Computed values

AgV₂O₁₀P₂ in P2₁/c, No. 14 | r2SCAN+U | elastic constant C46: -2.2 GPa
AlIrTa in P-62m, No. 189 | r²SCAN | elastic constant C11: 383 GPa | elastic constant C12: 207 GPa | elastic constant C13: 141 GPa | elastic constant C33: 380 GPa | elastic constant C44: 109 GPa
SrLi₂GeS₄ in I-42m, No. 121 | r²SCAN | elastic constant C11: 88.0 GPa | elastic constant C12: 28.4 GPa | elastic constant C13: 30.6 GPa | elastic constant C33: 56.4 GPa | elastic constant C44: 27.1 GPa | elastic constant C66: 28.9 GPa
CoSnS₂O₈ in P-1, No. 2 | r2SCAN+U | elastic constant C11: 87.4 GPa | elastic constant C12: 47.8 GPa | elastic constant C13: 37.5 GPa | elastic constant C22: 126 GPa | elastic constant C23: 55.9 GPa | elastic constant C33: 103 GPa
C₇H₁₃NO₂ in P-1, No. 2 | r2SCAN+rVV10 | elastic constant C45: -1.5 GPa | elastic constant C46: -0.7 GPa | elastic constant C56: -2.4 GPa
BaAg2SnTeS3 in P1 | r2SCAN+rVV10 | elastic constant C24: -5.6 GPa | elastic constant C25: 4.8 GPa | elastic constant C26: -5.0 GPa | elastic constant C34: -1.5 GPa | elastic constant C35: 5.9 GPa | elastic constant C36: -3.6 GPa
BiPd₅Mn in P4/mmm, No. 123 | r²SCAN | elastic constant C11: 174 GPa | elastic constant C12: 105 GPa | elastic constant C13: 121 GPa | elastic constant C33: 177 GPa | elastic constant C44: 63.9 GPa | elastic constant C66: 64.5 GPa
CuAlO(AsO4) in P21/c | r²SCAN | elastic constant C46: 6.5 GPa
BaPt3P2 in C2/m | r²SCAN | elastic constant C46: -27.3 GPa
MnAg₃O₄ in C2/c, No. 15 | r2SCAN+U | elastic constant C11: 68.8 GPa | elastic constant C12: 65.1 GPa | elastic constant C13: 68.6 GPa | elastic constant C22: 99.3 GPa | elastic constant C23: 82.0 GPa | elastic constant C33: 128 GPa
Zn₂La₃Si₄ in C2/m, No. 12 | r²SCAN | elastic constant C44: 72.8 GPa | elastic constant C55: 56.8 GPa | elastic constant C66: 70.7 GPa | elastic constant C15: -18.5 GPa | elastic constant C25: 2.4 GPa | elastic constant C35: -12.1 GPa
Sn₃Bi₂Te₂S₄ in R-3m, No. 166 | r2SCAN+rVV10 | elastic constant C11: 87.6 GPa | elastic constant C12: 23.8 GPa | elastic constant C13: 25.0 GPa | elastic constant C33: 47.3 GPa | elastic constant C44: 21.9 GPa | elastic constant C14: -10.1 GPa
BaBON in P21/c | r²SCAN | elastic constant C46: -6.1 GPa
AlHo in Pbcm, No. 57 | r²SCAN | elastic constant C11: 144 GPa | elastic constant C12: 39.9 GPa | elastic constant C13: 26.6 GPa | elastic constant C22: 145 GPa | elastic constant C23: 36.3 GPa | elastic constant C33: 138 GPa
Pb₂SiS₄ in P2₁/c, No. 14 | r²SCAN | elastic constant C46: 2.3 GPa
C12H24N2O6S2V in P1 | r2SCAN+rVV10 | elastic constant C24: -1.1 GPa | elastic constant C25: 1.9 GPa | elastic constant C26: 1.8 GPa | elastic constant C34: 1.9 GPa | elastic constant C35: 1.7 GPa | elastic constant C36: -0.6 GPa
Sn₂ScSr₃O₉ in P-3m1, No. 164 | r²SCAN | elastic constant C11: 258 GPa | elastic constant C12: 93.6 GPa | elastic constant C13: 107 GPa | elastic constant C33: 248 GPa | elastic constant C44: 97.0 GPa | elastic constant C14: -19.2 GPa
Bi3Te in Pmm2 | r2SCAN+rVV10 | elastic constant C44: 0.0 GPa | elastic constant C55: 31.4 GPa | elastic constant C66: 1.8 GPa
AlLa₃S₆ in Cmc2₁, No. 36 | r2SCAN+rVV10 | elastic constant C44: 22.6 GPa | elastic constant C55: 19.4 GPa | elastic constant C66: 21.8 GPa
Al₃Na₄Si₃O₁₂Br in P-43n, No. 218 | r²SCAN | elastic constant C11: 91.8 GPa | elastic constant C12: 43.4 GPa | elastic constant C44: 35.6 GPa
NbCaF₇ in P2₁/m, No. 11 | r²SCAN | elastic constant C46: 1.8 GPa
Mg6ZnIn2 in P-62m | r²SCAN | elastic constant C11: 79.2 GPa | elastic constant C12: 35.4 GPa | elastic constant C13: 37.8 GPa | elastic constant C33: 53.4 GPa | elastic constant C44: 17.5 GPa
IrMgGe₂ in Cmcm, No. 63 | r²SCAN | elastic constant C44: 58.0 GPa | elastic constant C55: 92.2 GPa | elastic constant C66: 47.8 GPa
BiPt₄Pd₂ in C2/m, No. 12 | r²SCAN | elastic constant C44: 23.9 GPa | elastic constant C55: 27.8 GPa | elastic constant C66: 63.6 GPa | elastic constant C15: -31.2 GPa | elastic constant C25: 19.6 GPa | elastic constant C35: 9.6 GPa
Al₉Ir₃Mg₂ in Cmcm, No. 63 | r²SCAN | elastic constant C11: 225 GPa | elastic constant C12: 112 GPa | elastic constant C13: 69.8 GPa | elastic constant C22: 227 GPa | elastic constant C23: 76.2 GPa | elastic constant C33: 187 GPa
Sr₆AsP₂N in P2₁/c, No. 14 | r2SCAN+rVV10 | elastic constant C11: 68.3 GPa | elastic constant C12: 34.5 GPa | elastic constant C13: 27.9 GPa | elastic constant C22: 86.9 GPa | elastic constant C23: 27.3 GPa | elastic constant C33: 62.2 GPa
GaNiSi in P4/nmm, No. 129 | r²SCAN | elastic constant C11: 217 GPa | elastic constant C12: 105 GPa | elastic constant C13: 121 GPa | elastic constant C33: 197 GPa | elastic constant C44: 66.9 GPa | elastic constant C66: 41.7 GPa
SnRuFeHf in F-43m, No. 216 | r²SCAN | elastic constant C11: 314 GPa | elastic constant C12: 107 GPa | elastic constant C44: 112 GPa
Ru₂NdP₂ in I4/mmm, No. 139 | r²SCAN | elastic constant C11: 321 GPa | elastic constant C12: 123 GPa | elastic constant C13: 77.7 GPa | elastic constant C33: 70.8 GPa | elastic constant C44: 62.2 GPa | elastic constant C66: 153 GPa
GaCaSbO₅ in C2/c, No. 15 | r²SCAN (remark: elastically unstable) | elastic constant C11: 156 GPa | elastic constant C12: 74.5 GPa | elastic constant C13: 66.5 GPa | elastic constant C22: 267 GPa | elastic constant C23: 85.7 GPa | elastic constant C33: 225 GPa
GaY₆Te₃S₂ in C2/m, No. 12 | r2SCAN+rVV10 | elastic constant C44: 61.3 GPa | elastic constant C55: 61.6 GPa | elastic constant C66: 46.1 GPa | elastic constant C15: -22.6 GPa | elastic constant C25: 22.5 GPa | elastic constant C35: 0.0 GPa
Mo₂ZnO₇ in P2₁, No. 4 | r²SCAN | elastic constant C44: 18.7 GPa | elastic constant C55: 15.1 GPa | elastic constant C66: 10.4 GPa | elastic constant C15: 9.1 GPa | elastic constant C25: -1.2 GPa | elastic constant C35: 11.5 GPa